DFT results

Cu (space group Fm-3m), F-S pair (F on Cu's site and S on Cu's site), 108-site supercell, 2.91 Å apart, on lattice sites 2.53 Å apart, sharing no host neighbours | r2SCAN | relaxation volume change ΔV_rel on pairing: -0.3 Å3 | maximum host-atom displacement: 0.08 Å | Bader charge on F: -0.76 e | minimum F-Cu distance: 2.21 Å | displacement of F from the ideal lattice site: 0.54 Å | Bader charge on S: -0.74 e